## TiN(111) with a full layer of O in place of the next N layer, with adsorbed H₂, molecular adsorption, coverage 1.08 nm⁻²
r2SCAN+rVV10 results
remark: an idealized termination
minimum nonbonded H(ads)···Ti(surf) distance: 3.60 Å
largest adsorption-induced change in H-H bond length: 0.002 Å

## Mo(C₆H₆)₂ precursor or gas species adsorbed on hydroxylated anatase TiO₂(001), terminal OH site density 4.7/nm², molecular adsorption, coverage 0.78 nm⁻²
r2SCAN+rVV10 results
remark: the gap nearly closes, so it's sensitive to the cell and method; the real surface's reconstruction is left out
minimum nonbonded H(ads)···Ti(surf) distance: 3.14 Å
largest adsorption-induced change in Mo-C bond length: 0.018 Å